First-principles data

With PBEsol on r²SCAN geometries, we obtain for the model's 2 Hf atoms bonded to five O in the monoclinic HfO2(001) in a stack of (001)-oriented monoclinic HfO2 between (001)-oriented TaC electrodes (remark: atoms' shifts narrowly missed their lab check; one small model of the interface; the shift's zero is unsure by a few tenths of an eV; the frozen core made Hf's shifts 21% too large in test molecules) a mean initial-state Hf 4f binding-energy shift (relative to the mean line 3 to 5.5 Å from the metal in the monoclinic HfO2(001)) of 0.04 eV, a lowest initial-state Hf 4f binding-energy shift (relative to the mean line 3 to 5.5 Å from the metal in the monoclinic HfO2(001)) of -0.14 eV and a highest initial-state Hf 4f binding-energy shift (relative to the mean line 3 to 5.5 Å from the metal in the monoclinic HfO2(001)) of 0.23 eV.
Calculations on hafnium at the tin position (Hf_{Sn}) in ordered inverse spinel zinc orthostannate [P4_122, #91] with HSE (remark: this charge state isn't settled) yield a distance from the Hf atom to its nearest neighbour, O (charge +2) of 2.00 Å, a displacement of the Hf atom from the lattice site (charge +2) of 0.28 Å, a distance from the Hf atom to its nearest neighbour, O (charge 0) of 2.02 Å and a displacement of the Hf atom from the lattice site (charge 0) of 0.07 Å.
With r²SCAN+rVV10, we obtain for the reaction O-TaCl4* + ZnEt2 → O-TaEtCl3* + ZnEtCl (ligand swap with a co-reactant; following O-H* + TaCl5 → O-TaCl4* + HCl; the grafted Ta is bonded to one O and one OH of the surface) on low-cristobalite SiO2(101) with 4.9 single silanol groups per square nanometre (1.63 nm² supercell) (remark: not checked against measurements; no saddle was found; the barrier from the intact adsorbed state is unknown) an activation barrier (from the start of the path) of 0.00 eV and an overall barrier (largest rise from any state to a later one, desorption included) of 0.90 eV.
Calculations on one CO molecule in Si32P4O74 supercell representing PSG with Si/P = 8 (at the transition state in the bottleneck of one simulation cell, centered 2.24 Å from the nearest atom of the unperturbed glass, shortest contact C···O 2.58 Å) with r²SCAN+rVV10 (remark: the glass is a bond-switching model; what the saddle joins is unconfirmed; the top is approximate, as no saddle converged) yield a harmonic wavenumber of the guest with the glass held still (highest mode) of 2140 cm-1, a harmonic wavenumber of the guest with the glass held still (2nd highest mode) of 270 cm-1, a harmonic wavenumber of the guest with the glass held still (3rd highest mode) of 260 cm-1, a harmonic wavenumber of the guest with the glass held still (4th highest mode) of 240 cm-1 and a harmonic wavenumber of the guest with the glass held still (5th highest mode) of 190 cm-1.
Calculations on the gas-phase reaction SeH(hmds) → SeH + hmds (hmds: bis(trimethylsilyl)amido) with a collision-limit estimate on CCSD(T)//PBE0-D3(BJ) (remark: not checked against measurements) yield a log10 of an upper bound on the high-pressure rate constant in s⁻¹ (200 °C) of -9.6, a log10 of an upper bound on the high-pressure rate constant in s⁻¹ (300 °C) of -4.7 and a log10 of an upper bound on the high-pressure rate constant in s⁻¹ (400 °C) of -1.3.
With r²SCAN, we obtain for an O atom (bonded to 1 In, 1 Ga and 2 Zn; 2.99 Å from the defect) at an O vacancy (charge 0; the missing O was bonded to 1 In, 2 Ga and 1 Zn; nearest metals Ga at 1.7 Å, Ga at 1.7 Å, Zn at 1.8 Å, In at 2.7 Å and Ga at 3.2 Å) in amorphous phase of In-Ga-Zn-O with 1:3:6 cation stoichiometry (remark: not checked against measurements; a learned potential made the glass; with the core hole its sign may differ) an initial-state O 1s binding-energy shift (relative to its element's mean in the defect-free film) of 0.72 eV and an initial-state O 1s binding-energy shift (relative to the same atom without the defect) of 0.04 eV.
With r²SCAN, we obtain for an O atom (bonded to 3 In and 1 Zn; 3.09 Å from the defect) at interstitial H (charge -1; as H on metal; nearest metals Zn at 1.8 Å, In at 2.0 Å, In at 2.1 Å, Zn at 3.2 Å and In at 3.3 Å) in amorphous phase of In-Ga-Zn-O with 10:1:1 cation stoichiometry (remark: not checked against measurements; a learned potential made the glass; usually not the lowest form at this charge; without the cell's charged background, about 0.2 eV higher per unit of positive charge; with the core hole its sign may differ) an initial-state O 1s binding-energy shift (relative to its element's mean in the defect-free film) of 0.12 eV and an initial-state O 1s binding-energy shift (relative to the same atom without the defect) of -0.04 eV.
Calculations on Mn on Ag's site at the intrinsic stacking fault on (111) in Ag (silver) [Fm-3m, #225] with PBEsol on r²SCAN geometries (remark: not checked against measurements) yield a segregation energy (on the site nearest the fault plane, negative if bound) of 0.009 eV.
Calculations on a Ga atom (bonded to 4 O at 1.79 to 1.90 Å) in amorphous phase of In-Ga-Zn-O with 1:3:2 cation stoichiometry (quenched structure 5, no defects) with LAK on r²SCAN geometries (remark: such values missed their lab check; a learned potential made the glass) yield a quadrupole coupling C_Q of ⁷¹Ga of -22.6 MHz.
With r²SCAN+rVV10//rev-vdW-DF2, we obtain for the reaction COH* → CO* + H* on Si-terminated NiSi2(111) (remark: the same calculation in rev-vdW-DF2 missed its lab check) an activation barrier from the adsorbed reactant of 0.57 eV.
With r²SCAN with HSE06 band edges, we obtain for germanium at the aluminum position (Ge_{Al}) in α-aluminum fluoride [R-3c, #167] (remark: this method missed its lab check on levels) a zero phonon line (hole capture at charge -1) of 6.52 eV, a relaxation energy (hole capture at charge -1) of 2.23 eV, a mean phonon energy (hole capture at charge -1) of 63 meV, a lower bound on the Huang Rhys factor (hole capture at charge -1) of 35.5, a classical barrier to nonradiative capture (hole capture at charge -1) of 2.07 eV and an emission width at 300 K (hole capture at charge -1) of 0.96 eV.
With rev-vdW-DF2, we obtain for detachment of the CCHCHCHCH ring from Mo(cyclo[CCHCHCHCH])(CH2CHCH2)(CO)2* on Mo(111), with the ring and Mo(CH2CHCH2)(CO)2 both remaining adsorbed (remark: this method missed its lab check; the saddle has no imaginary mode on a rigid slab; the barrier may be far too high, as the path may not begin at the reactant's lowest pose) an activation barrier from the adsorbed reactant of 0.36 eV.
With optB86b-vdW, we obtain for an antiparallel bilayer of HfS2 on GaS in AbbA BaC stacking (sites lettered from the bottom, anions in capitals, strained to a common lattice) (remark: not checked against measurements; sensitive to the choice of valence shells) an interlayer spacing between the facing atomic planes of 3.118 Å.
With CCSD(T)//ωB97X-D3(BJ), we obtain for the gas-phase dissociation YBr2(NH2) → YBr2 + NH2 (remark: not checked against measurements) a bond dissociation energy at 0 K of 4.38 eV.
Calculations on the reaction Ru(Me-amd)2(CO)2* + O* → Ru(CH3NC(CH3)NCH2)(Me-amd)(CO)2* + OH* on Ru(10-11) (Me-amd: N,N'-dimethylacetamidinate) with RPBE//rev-vdW-DF2 (remark: a lower path, on which other bonds change too, may exist) yield an activation barrier from the separately adsorbed reactants of 1.48 eV.
Calculations on nitrogen substituting for oxygen in amorphous indium zinc oxide with In:Zn = 5:1 (at an O position whose bonds to In were 2.08, 2.13, 2.17 and 2.27 Å long before the defect was created) with HSE06 (relaxed in HSE06) (remark: a learned potential made the glass; not checked against measurements, and a related check on crystals missed; one site in one model) yield an effective correlation energy U of -0.35 eV.